DFT results

With PBEsol, we obtain for a Sc<sub>Hf</sub> center in intermetallic HfCrAl<sub>4</sub> (Pmma, no. 51) (25% Sc) a lattice constant a of 7.635 Å, a lattice constant b of 3.919 Å, a lattice constant c of 6.564 Å, a mean distance from the doped site to its 13 nearest neighbours of 3.076 Å and a change in volume per atom of 0.692 %. Calculations on Sc<sub>4</sub>As<sub>3</sub>S (Cmmm, no. 65) with r²SCAN yield a lattice constant a of 7.657 Å, a lattice constant b of 10.82 Å, a lattice constant c of 3.829 Å, a density of 4.571 g/cm³, a mean distance to the nearest neighbour of 2.704 Å and a mean distance from As to its 6 nearest neighbours of 2.706 Å. Calculations on χ-WCo<sub>3</sub> with PBEsol yield a lattice constant a of 5.046 Å and a lattice constant c of 4.045 Å. When it is measured, a = 5.13 Å (hP8). Calculations on a Re<sub>Ga</sub> center in wurtzite gallium monophosphide (12.5% Re) with r²SCAN yield a lattice constant a of 3.840 Å, a lattice constant c of 6.331 Å, a mean distance from the doped site to its 4 nearest neighbours of 2.305 Å and a change in volume per atom of -0.122 %.